DFT results

| Compound | System | Theory | Remark | Result |
|---|---|---|---|---|
| Si(100)-(2×1), with one H on each dimer atom | C atom (in C4H12N2Sb; bonded to 3 H and N; one of 4 alike) of the adsorbed product of the step Si-H* + Sb(NMe2)3 → Si-Sb(NMe2)2* + HNMe2, coverage 0.85 per nm² | HSE06 ΔSCF on r²SCAN+rVV10 geometries | its lab check passed, but had no case like this; the product may have lower forms; less sure, as electrons probably drifted into a level that the hole pulls down | C 1s binding energy (referenced to the vacuum level of the adsorbate-free surface, calibrated to one measured line) 289.95 eV |
| bare (110) face of In0.5Ga0.5As | C atom (bonded to 3 H and Si; one of 2 alike) of intact adsorbed SiMe2(NMe2)2, adsorbed at a surface density of 0.69 × 10¹⁴ per cm² | HSE06 ΔSCF on r²SCAN+rVV10 geometries | its lab check passed, but had no case like this; the alloy is an ordered stand-in | C 1s binding energy (referenced to the vacuum level of the adsorbate-free surface, calibrated to one measured line) 289.45 eV |
| H-covered Ru(0001) (θ = 1 ML, fcc sites) | C atom (in a molecule with no bond to the surface; bonded to 3 H and Al; one of 2 alike) of intact adsorbed AlMe2(OiPr), adsorbed at a surface density of 0.99 × 10¹⁴ per cm² | r²SCAN ΔSCF on r²SCAN+rVV10 geometries | its lab check passed, but had no case like this; at best metastable, as a reacted form is lower | C 1s core-level binding energy relative to E_F (calibrated against one experimental peak) 282.93 eV |
| bare (0001) face of beta-Si3N4 | C atom (bonded to 3 H and C; 2.0 Å above the adsorbate-free surface's top heavy atom; one of 2 alike) of intact adsorbed AlEt3, adsorbed at a surface density of 0.67 × 10¹⁴ per cm² | r²SCAN ΔSCF on r²SCAN+rVV10 geometries | its lab check passed, but had no case like this; the surface is metastable, as it has a lower form; at best metastable, as a reacted form is lower | C 1s binding energy (referenced to the vacuum level of the adsorbate-free surface, calibrated to one measured line) 290.88 eV |
| bare TiO2 anatase (101) surface | C atom (bonded to 3 H and N; one of 4 alike) of intact adsorbed SiMe2(NMe2)2, adsorbed at a surface density of 0.86 × 10¹⁴ per cm² | HSE06 ΔSCF on r²SCAN+rVV10 geometries | its lab check passed, but had no case like this | C 1s binding energy (referenced to the vacuum level of the adsorbate-free surface, calibrated to one measured line) 290.89 eV |
| adsorbate-free Cu(111) | C atom (in C5H4; bonded to 2 C, and to 2 Cu of the surface) of the adsorbed product of the step C5H5* → C5H4* + H* (earlier: Cp is adsorbed alone), adsorbed at a surface density of 1.14 × 10¹⁴ per cm² | r²SCAN ΔSCF on r²SCAN+rVV10 geometries | its lab check passed, but had no case like this; the product may have lower forms | C 1s core-level binding energy relative to E_F (calibrated against one experimental peak) 283.08 eV |
| surface-hydroxylated bixbyite-structured In2O3(111) bearing 3.4 bridge-bonded OH per nm² | C atom (in C5HF6O2; bonded to H and 2 C) of reacted hexafluoroacetylacetone (enol) (split into C5HF6O2 (on In) and H (on O)), adsorbed at a surface density of 0.56 × 10¹⁴ per cm² | HSE06 ΔSCF on r²SCAN+rVV10 geometries | its lab check passed, but had no case like this; other products may be lower | C 1s binding energy (referenced to the vacuum level of the adsorbate-free surface, calibrated to one measured line) 289.44 eV |
| diamond(111), with one H on each top C atom | surface C atom (bonded to 3 C, and to Zn of the adsorbate; level with the adsorbate-free surface's top heavy atom) beside the adsorbed product of the step C-H* + ZnEt2 → C-ZnEt* + C2H6, coverage 1.14 per nm² | r²SCAN ΔSCF on r²SCAN+rVV10 geometries | its lab check passed, but had no case like this; the product may have lower forms | C 1s binding energy (referenced to the vacuum level of the adsorbate-free surface, calibrated to one measured line) 287.32 eV; C 1s CLS relative to the substrate component -0.88 eV; C 1s CLS in the initial-state approximation, relative to the substrate peak -0.65 eV; final-state (screening) contribution to the C 1s binding energy shift from the substrate line -0.23 eV |
| clean (0001) surface of hexagonal La2O3 | C atom (bonded to N and 2 C, and to La of the surface) of intact adsorbed aniline, adsorbed at a surface density of 0.83 × 10¹⁴ per cm² | r²SCAN ΔSCF on r²SCAN+rVV10 geometries | its lab check passed, but had no case like this; a little less sure, as it converged slowly | C 1s binding energy (referenced to the vacuum level of the adsorbate-free surface, calibrated to one measured line) 290.95 eV |
| clean monoclinic ZrO2(-111) slab | C atom (bonded to 2 H, C and Zn) of intact adsorbed ZnEt2, adsorbed at a surface density of 0.75 × 10¹⁴ per cm² | HSE06 ΔSCF on r²SCAN+rVV10 geometries | its lab check passed, but had no case like this | C 1s binding energy (referenced to the vacuum level of the adsorbate-free surface, calibrated to one measured line) 288.72 eV |
| adsorbate-free Mo(110) | C atom (bonded to 3 H and N; one of 4 alike) of intact adsorbed Hf(NEtMe)4, adsorbed at a surface density of 0.65 × 10¹⁴ per cm² | r²SCAN ΔSCF on r²SCAN+rVV10 geometries | its lab check passed, but had no case like this | C 1s core-level binding energy relative to E_F (calibrated against one experimental peak) 285.60 eV |
| bare 4H-SiC(11-20) | C atom (bonded to 3 H and N; one of 8 alike) of intact adsorbed Hf(NMe2)4, coverage 0.93 per nm² | HSE06 ΔSCF on r²SCAN+rVV10 geometries | its lab check passed, but had no case like this; partly dissociated, with a bond stretched by over 18% | C 1s binding energy (referenced to the vacuum level of the adsorbate-free surface, calibrated to one measured line) 291.56 eV; C 1s CLS relative to the substrate component 3.66 eV |
| bare Ge(100), with buckled dimers (p(2×2)) | C atom (bonded to H, 2 C and Mg; C-C 1.37 to 1.45 Å, C-Mg 2.52 Å; one of 2 alike) of intact adsorbed MgCp2, coverage 0.78 per nm² | r²SCAN ΔSCF on r²SCAN+rVV10 geometries | its lab check passed, but had no case like this; partly dissociated, with a bond stretched by over 18%; less sure, as electrons probably drifted into a level that the hole pulls down | C 1s binding energy (referenced to the vacuum level of the adsorbate-free surface, calibrated to one measured line) 289.20 eV |
| bare (10-10) face of GaN | C atom (bonded to 3 H and Ga; one of 3 alike) of intact adsorbed GaMe3, adsorbed at a surface density of 1.01 × 10¹⁴ per cm² | PBEsol ΔSCF on r²SCAN+rVV10 geometries | its lab check passed, but had no case like this; at best metastable, as a reacted form is lower | C 1s binding energy (referenced to the vacuum level of the adsorbate-free surface, calibrated to one measured line) 288.06 eV |
| (101)-oriented α-cristobalite SiO2 with a single-silanol surface concentration of 4.9 × 10¹⁴ cm⁻² | C atom (in a molecule with no bond to the surface; bonded to 3 H and N) of intact adsorbed MeNHNH2, adsorbed at a surface density of 0.61 × 10¹⁴ per cm² | r²SCAN ΔSCF on r²SCAN+rVV10 geometries | its lab check passed, but had no case like this | C 1s binding energy (referenced to the vacuum level of the adsorbate-free surface, calibrated to one measured line) 291.89 eV |
| hydroxylated α-Al2O3(0001) surface with 15.3 bridging OH groups per nm² | C atom (bonded to 3 H and C; one of 6 alike) of intact adsorbed Al(OiPr)3, adsorbed at a surface density of 0.73 × 10¹⁴ per cm² | r²SCAN ΔSCF on r²SCAN+rVV10 geometries | its lab check passed, but had no case like this | C 1s binding energy (referenced to the vacuum level of the adsorbate-free surface, calibrated to one measured line) 289.22 eV |